amorphous HfO$_2$ film surface with an areal OH density of 6.7/nm², Hf(NO3)4 adsorbed on a full inhibitor layer of (dimethylamino)trimethylsilane (bound by SiMe3(NMe2) + H* → SiC3H9* + C2H7N; 2.5 per nm²), less one molecule per cell,, 1.19 nm² cell, gas at 10 Pa by transition-state theory on rev-vdW-DF2//r²SCAN+rVV10 (remark: not checked against measurements; one patch of a glass that a learned potential made; with estimated vibrations) → log10 θ$_{eq}$ of the intact molecule at 250 °C, neglecting reactions -2.2